Calculated properties

- TiSi₂ (C2/c, No. 15), Nb substituting for Ti (Nb(Ti)), substituted fraction x = 1/10: PBEsol near-Fermi-level density of states (DOS, window half-width ≈ 0.4 eV) 0.306 states/eV per atom
- ordered Sn₀.₁₂₅Ge₀.₇₅Si₀.₁₂₅ (R3m, No. 160), neutral Si-site vacancy (V(Si)), periodic cell with 32 atoms: BEEF-vdW near-Fermi-level density of states (DOS, window half-width ≈ 0.4 eV) 0.151 states/eV per atom